Computed values

compound	symmetry	system	method	result
ordered Ge0.4Si0.6	#2	neutral Si-site vacancy (VSi) (site 3 of 3), germanium-rich, 30 atoms/cell	SevenNet-0 (machine-learned potential)	formation energy E_f 1.8 eV
Ba4KSb3O	#69	Ba-site La (LaBa), 1/16 substitution	HSE	computed largest gap near E_F 0.888 eV; computed gap between the highest occupied and lowest unoccupied levels 0.000 eV; M_tot per cell 1 Bohr magnetons; maximum atom-resolved spin moment 0.126 Bohr magnetons
In3Ga2N5	Cm	Al substituting for In (site 1 of 3), 1 in 9	GGA-PBEsol	computed largest gap near E_F 0.400 eV; computed gap between the highest occupied and lowest unoccupied levels 0.400 eV
Al6P5N	#157	-	r²SCAN	lattice parameter a 6.453 Å; unit-cell parameter c 6.099 Å